Computed values

According to PBE, Tb2FeZn8 (space group P4/mmm) has an E_f of -0.1 eV/atom.

According to PBEsol, IrNiSi₂ (space group Pmn2₁) has an E_f of -0.7 eV/atom.

At the PBEsol level, In2GaAs3 (space group I-4m2) shows an E_f of -0.2 eV/atom.

According to PBE, BiInS₂Te (space group Imm2) has an E_f of -0.2 eV/atom.

At the SevenNet-l3i5 (machine-learned potential) level, LuAl₃O₆ (space group R3) shows an E_f of -3.1 eV/atom.

At the r2SCAN level, Sr₂ZrTiO₆ (space group Pmm2) (remark: doubtful: it includes the strain energy of another functional's geometry) shows an E_f of -3.5 eV/atom.

At the r2SCAN level, rocksalt niobium monocarbide shows an E_f of -0.7 eV/atom. When NbC (Fm-3m) is measured, the formation enthalpy is -140.6 kJ/mol (298.15 K).

According to revPBE, Fe₃PdPt₃Ni₅ (space group Pmmm) (remark: doubtful: it includes the strain energy of another functional's geometry) has an E_f of -0.1 eV/atom.

According to PBE, Li₆S₂ClI (space group P4/mmm) has an E_f of -1.3 eV/atom.

According to PBE+U, Cs₂LiV₃F₁₂ (space group R3̄m) has an E_f of -3.2 eV/atom.

At the LDA level, ordered Sn₀.₅Ge₀.₁Si₀.₄ (space group Imm2) shows an E_f of 0.1 eV/atom.

According to PBEsol, HfSiO4 (space group I41md) has an E_f of -3.1 eV/atom. In the lab, HfSiO4 (hafnon (zircon structure), I41/amd) shows a formation enthalpy of -2050.6 kJ/mol (298 K, drop solution calorimetry).

According to PBEsol, Cd₃SO₆ (space group P2₁/m) (remark: doubtful: it includes the strain energy of another functional's geometry) has an E_f of -1.2 eV/atom.

At the PBE level, Ba2ScBiO6 (space group P4/mmm) shows an E_f of -2.4 eV/atom.

According to PBE+U, Rb3NaCo2F8 (space group P-3m1) has an E_f of -2.7 eV/atom.

At the r2SCAN level, Ge2TiZrO6 (space group P4/mmm) shows an E_f of -2.2 eV/atom.

According to LAK, GaTaCl8 (space group P2) (remark: doubtful: it includes the strain energy of another functional's geometry) has an E_f of -1.6 eV/atom.

According to revTPSS, HfW₂Mo₃C₆ (space group P3m1) (remark: doubtful: it includes the strain energy of another functional's geometry) has an E_f of -0.2 eV/atom.

According to TPSS, ordered In₀.₂₅Ga₀.₇₅P (space group R3m) (remark: doubtful: it includes the strain energy of another functional's geometry) has an E_f of -0.3 eV/atom.

At the PBE+U level, EuFe₉Ga₂ (space group I4₁/amd) shows an E_f of 0.0 eV/atom.

At the LDA level, AgCuTcCl₆ (space group R3) shows an E_f of -0.7 eV/atom.

At the PBE level, Mo₁₁Fe₂Ni₁₃ (space group R3̄m) shows an E_f of 0.0 eV/atom.

According to MACE-MPA-0 (machine-learned potential), TaSbO₅ (space group I4mm) has an E_f of -2.1 eV/atom.

According to PET-MAD-S 1.6 (machine-learned potential), Zn3SSe2 (space group P-3m1) has an E_f of -0.6 eV/atom.